Simulation summary

[DFT (LDA)] ZrTiVS₆ (P3m1): magnetic moment per atom = 0.1 μ_B/atom
[DFT (LDA)] Ba₂IrZnO₆ (Fm-3m), -1% biaxial strain parallel to (001) (remark: not the ground state): magnetic moment per atom = 0.2 μ_B/atom
[r²SCAN+SOC] TiRh₂NiB (P4/mmm): magnetic moment per atom = 0.2 μ_B/atom
[OFR2] CoMn₃Ni₄ (P4/mmm) (remark: not the ground state): magnetic moment per atom = 1.1 μ_B/atom
[WC] FePdCu₂ (P4mm), [100] axis strained by +2%, remaining dimensions unchanged: magnetic moment per atom = 0.8 μ_B/atom
[DFT-PBEsol] CsCl-type MnPd, sheared by +3.6% between the [110] and [001] axes (remark: not the ground state): magnetic moment per atom = 2.2 μ_B/atom
[DFT-PBEsol] HfV₃N₂ (Amm2), constrained to the HfZr₃N₂ lattice: magnetic moment per atom = 0.1 μ_B/atom
[hybrid DFT (HSE06)] Cu2Sb-type MnAlGe (P4/nmm), +1% biaxial strain in the (110) plane: magnetic moment per atom = 1.2 μ_B/atom; vs experiment: unstrained MnAlGe (Cu2Sb type, P4/nmm): saturation moment per atom = 0.567 μB